Calculated properties

According to PET-MAD-S 1.6 (machine-learned potential), Na₃CuAgAuC₆ (space group Cm, monoclinic) has a GH of 22.31 GPa, a polycrystalline Young's modulus (Hill) of 57.68 GPa, a maximum phonon frequency at Γ (simulation cell) of 2001 cm⁻¹, an energy relative to the composition-weighted average of Na₃Ag₂AuC₆ and Na₃Cu₂AuC₆ in their C2/m forms of 0.777 meV/atom, a Poisson's ratio (Voigt–Reuss–Hill average) of 0.293 and a vL (polycrystal) of 4.370 km/s.

At the PET-MAD-S 1.6 (machine-learned potential) level, SrCaMgPBi (space group Cmc21) shows a GH of 23.88 GPa, a polycrystalline Young's modulus (Hill) of 58.98 GPa, a maximum phonon frequency at Γ (simulation cell) of 299.6 cm⁻¹, a Poisson's ratio (Voigt–Reuss–Hill average) of 0.235, a vL (polycrystal) of 3.941 km/s and a transverse acoustic velocity vT in polycrystalline form of 2.320 km/s.

At the DFT (PBEsol) level, In₃GaAsPSb₂ (space group Cm, monoclinic) shows a GH of 25.98 GPa, a polycrystalline Young's modulus (Hill) of 66.93 GPa, a maximum phonon frequency at Γ (simulation cell) of 327.8 cm⁻¹, an energy relative to the composition-weighted average of In₃GaAs₂Sb₂ and In₃GaP₂Sb₂ in their Cm forms of -0.930 meV/atom, a Poisson's ratio (Voigt–Reuss–Hill average) of 0.288 and a Vickers hardness predicted by an empirical model of 3.923 GPa.

At the PET-MAD-S 1.6 (machine-learned potential) level, MgZn₄Se₄Te (space group Imm2, orthorhombic) shows a GH of 25.48 GPa, a polycrystalline Young's modulus (Hill) of 66.12 GPa, a Poisson's ratio (Voigt–Reuss–Hill average) of 0.297, a vL (polycrystal) of 4.235 km/s, a transverse acoustic velocity vT in polycrystalline form of 2.274 km/s and a θD from elastic constants of 260.0 K.

At the PET-MAD-S 1.6 (machine-learned potential) level, ScAlF₆ (space group Fm3̄m, cubic) shows a GH of 54.98 GPa, a polycrystalline Young's modulus (Hill) of 141.3 GPa, a C11 of 279.2 GPa, a C12 of 24.44 GPa, a C44 of 28.81 GPa and a Poisson's ratio (Voigt–Reuss–Hill average) of 0.285.

According to r2SCAN meta-GGA, GaAlAsSb (space group Pmm2, orthorhombic) has a GH of 38.64 GPa, a polycrystalline Young's modulus (Hill) of 96.17 GPa, a Poisson's ratio (Voigt–Reuss–Hill average) of 0.244, a Vickers hardness predicted by an empirical model of 5.834 GPa and a vL (polycrystal) of 4.934 km/s.

At the PET-MAD-S 1.6 (machine-learned potential) level, Hf₂PdN (space group P6₃/mmc, hexagonal) shows a GH of 67.54 GPa, a polycrystalline Young's modulus (Hill) of 179.7 GPa, a C11 of 273.5 GPa, a C12 of 106.7 GPa, a C13 of 137.0 GPa and a C33 of 285.4 GPa.

At the DFT (PBEsol) level, Ag4Ge2Te5S (space group Cm) shows a GH of 14.35 GPa, a polycrystalline Young's modulus (Hill) of 39.18 GPa, a maximum phonon frequency at Γ (simulation cell) of 277.7 cm⁻¹, an energy relative to the composition-weighted average of Ag₂GeS₃ and Ag₂GeTe₃ in their Cmc21 forms of 16.95 meV/atom, a Poisson's ratio (Voigt–Reuss–Hill average) of 0.365 and a vL (polycrystal) of 3.350 km/s.

According to MACE-MPA-0 (machine-learned potential), K₂Li₂SrP₂ (space group R3̄m, rhombohedral) has a GH of 9.25 GPa, a polycrystalline Young's modulus (Hill) of 23.45 GPa, a C11 of 51.05 GPa, a C12 of 11.38 GPa, a C13 of 6.98 GPa and a C33 of 18.02 GPa.

At the MACE-MPA-0 (machine-learned potential) level, NaFePb2O6 (space group R3) shows a GH of 45.98 GPa, a polycrystalline Young's modulus (Hill) of 118.5 GPa, a C11 of 177.2 GPa, a C12 of 81.09 GPa, a C13 of 54.29 GPa and a C33 of 127.0 GPa.

According to SOGGA, PbVO2H (space group P4/mmm) (remark: not the ground state; doubtful) has a GH of 64.39 GPa, a polycrystalline Young's modulus (Hill) of 165.2 GPa, a C11 of 267.3 GPa, a C12 of 105.2 GPa, a C13 of 76.50 GPa and a C33 of 148.9 GPa.

At the MACE-MPA-0 (machine-learned potential) level, Hf₃NbCN₃ (space group Amm2, orthorhombic) shows a GH of 147.7 GPa, a polycrystalline Young's modulus (Hill) of 375.9 GPa, a Poisson's ratio (Voigt–Reuss–Hill average) of 0.273, a vL (polycrystal) of 6.224 km/s, a transverse acoustic velocity vT in polycrystalline form of 3.479 km/s and a θD from elastic constants of 509.2 K.

At the PET-MAD-S 1.6 (machine-learned potential) level, Y₂ScInN₄ (space group Cmmm, orthorhombic) shows a GH of 108.3 GPa, a polycrystalline Young's modulus (Hill) of 267.3 GPa, a Poisson's ratio (Voigt–Reuss–Hill average) of 0.234, a vL (polycrystal) of 7.165 km/s, a transverse acoustic velocity vT in polycrystalline form of 4.223 km/s and a θD from elastic constants of 585.9 K.

At the PET-OMat-S (machine-learned potential) level, HfPdCuGe₂ (space group I4̄m2, tetragonal) shows a GH of 23.75 GPa, a polycrystalline Young's modulus (Hill) of 67.31 GPa, a C11 of 141.2 GPa, a C12 of 132.2 GPa, a C13 of 123.3 GPa and a C33 of 190.0 GPa.

At the PET-MAD-S 1.6+D3(BJ) (machine-learned potential) level, BaSrMgP₂ (space group Cm, monoclinic) shows a GH of 28.84 GPa, a polycrystalline Young's modulus (Hill) of 70.97 GPa, a maximum phonon frequency at Γ (simulation cell) of 321.2 cm⁻¹, an energy relative to the composition-weighted average of Ba₂MgP₂ and Sr₂MgP₂ in their Cmc21 forms of 9.837 meV/atom, a Poisson's ratio (Voigt–Reuss–Hill average) of 0.230 and a vL (polycrystal) of 4.750 km/s.

At the HSE06 hybrid DFT level, RbKNaRhH₆ (space group P3m1, trigonal) shows a GH of 9.08 GPa, a polycrystalline Young's modulus (Hill) of 22.27 GPa, a maximum phonon frequency at Γ (simulation cell) of 1852 cm⁻¹, an energy relative to the composition-weighted average of K₂NaRhH₆ and Rb₂NaRhH₆ in their P3̄m1 forms of 1.568 meV/atom, a Poisson's ratio (Voigt–Reuss–Hill average) of 0.227 and a vL (polycrystal) of 3.241 km/s.

According to MACE-MPA-0 (machine-learned potential), Hf₂Zr₂O (space group P4/mmm, tetragonal) has a GH of 58.55 GPa, a polycrystalline Young's modulus (Hill) of 152.7 GPa, a C11 of 168.3 GPa, a C12 of 94.49 GPa, a C13 of 111.8 GPa and a C33 of 208.0 GPa.

According to DFT (PBEsol), MgSc₂HfO₆ (space group R3, rhombohedral) has a GH of 80.42 GPa, a polycrystalline Young's modulus (Hill) of 208.6 GPa, a C11 of 304.7 GPa, a C12 of 145.4 GPa and a C13 of 102.9 GPa.

According to r2SCAN meta-GGA, B₂PSb (space group I4̄2d, tetragonal) has a GH of 126.6 GPa, a polycrystalline Young's modulus (Hill) of 289.2 GPa, a C11 of 272.2 GPa, a C12 of 62.74 GPa and a C13 of 69.82 GPa.

At the PET-OMat-S (machine-learned potential) level, Ta3V2 (space group I4/mmm) shows a GH of 26.72 GPa, a polycrystalline Young's modulus (Hill) of 76.28 GPa, a C11 of 223.8 GPa, a C12 of 149.1 GPa, a C13 of 149.2 GPa and a C33 of 228.0 GPa.

At the DFT (PBEsol) level, Au₃Cu₂In (space group P6̄m2, hexagonal) shows a GH of 23.29 GPa, a polycrystalline Young's modulus (Hill) of 66.14 GPa, a C11 of 153.1 GPa, a C12 of 133.4 GPa, a C13 of 116.1 GPa and a C33 of 211.9 GPa.

At the PET-OMat-S (machine-learned potential) level, Ti₂Zn (space group P6̄2m, hexagonal) (remark: doubtful: the cell is unstable against strain in DFT) shows a GH of 23.59 GPa, a polycrystalline Young's modulus (Hill) of 65.51 GPa, a C11 of 110.8 GPa, a C12 of 84.98 GPa, a C13 of 85.77 GPa and a C33 of 160.4 GPa.

At the SevenNet-0 (machine-learned potential) level, Cu₂Sc₂SO₃ (space group Cm, monoclinic) shows a GH of 26.31 GPa, a polycrystalline Young's modulus (Hill) of 71.18 GPa, a Poisson's ratio (Voigt–Reuss–Hill average) of 0.353, a vL (polycrystal) of 5.099 km/s, a transverse acoustic velocity vT in polycrystalline form of 2.433 km/s and a θD from elastic constants of 339.1 K.

At the MACE-MPA-0 (machine-learned potential) level, TaNb3Ru2 (space group Amm2) shows a GH of 61.93 GPa, a polycrystalline Young's modulus (Hill) of 171.1 GPa, a maximum phonon frequency at Γ (simulation cell) of 242.6 cm⁻¹, an energy relative to the composition-weighted average of Ta₂Ru and Nb₂Ru in their I4/mmm forms of -6.089 meV/atom, a Poisson's ratio (Voigt–Reuss–Hill average) of 0.381 and a vL (polycrystal) of 5.409 km/s.

According to PET-OMat-S (machine-learned potential), Sc₃N₂ (space group P3̄m1, trigonal) has a GH of 66.94 GPa, a polycrystalline Young's modulus (Hill) of 169.0 GPa, a C11 of 276.2 GPa, a C12 of 70.92 GPa, a C13 of 41.34 GPa and a C33 of 219.9 GPa.

At the PET-OMat-S (machine-learned potential) level, Mg7S3SeTe3 (space group R3m) shows a GH of 14.75 GPa, a polycrystalline Young's modulus (Hill) of 39.58 GPa, a C11 of 65.03 GPa, a C12 of 30.73 GPa, a C13 of 27.06 GPa and a C33 of 76.02 GPa.

According to SevenNet-0+D3(BJ) (machine-learned potential), AsOBr (space group P4/nmm) has a GH of 13.99 GPa, a polycrystalline Young's modulus (Hill) of 37.79 GPa, a C11 of 127.1 GPa, a C12 of 90.26 GPa, a C13 of 12.90 GPa and a C33 of 29.36 GPa.

At the DFT (PBEsol) level, MgCd4O5 (space group I-4) shows a GH of 20.79 GPa, a polycrystalline Young's modulus (Hill) of 58.59 GPa, a C11 of 128.7 GPa, a C12 of 91.90 GPa and a C13 of 101.8 GPa.

According to DFT (PBEsol), BaGeF₄ (space group Amm2, orthorhombic) has a GH of 13.78 GPa, a polycrystalline Young's modulus (Hill) of 37.34 GPa, a Poisson's ratio (Voigt–Reuss–Hill average) of 0.355, a vL (polycrystal) of 3.717 km/s and a transverse acoustic velocity vT in polycrystalline form of 1.761 km/s.

According to DFT (PBEsol), CsMgAuSeS (space group C2/m, monoclinic) has a GH of 8.70 GPa, a polycrystalline Young's modulus (Hill) of 23.15 GPa, a maximum phonon frequency at Γ (simulation cell) of 351.6 cm⁻¹, an energy relative to the composition-weighted average of CsMgAuS₂ and CsMgAuSe₂ in their Cmme forms of 2.539 meV/atom, a Poisson's ratio (Voigt–Reuss–Hill average) of 0.330 and a vL (polycrystal) of 2.477 km/s.

At the GFN1-xTB (tight binding) level, Ga5P3As2 (space group Imm2) shows a GH of 35.01 GPa, a polycrystalline Young's modulus (Hill) of 88.82 GPa, a Poisson's ratio (Voigt–Reuss–Hill average) of 0.269, a Vickers hardness predicted by an empirical model of 5.286 GPa, a vL (polycrystal) of 5.097 km/s and a transverse acoustic velocity vT in polycrystalline form of 2.867 km/s.

At the GFN1-xTB (tight binding) level, In₃Ga₂AlP₆ (space group P4̄m2, tetragonal) shows a GH of 30.73 GPa, a polycrystalline Young's modulus (Hill) of 80.70 GPa, a C11 of 118.7 GPa, a C12 of 40.88 GPa, a C13 of 57.43 GPa and a C33 of 98.86 GPa.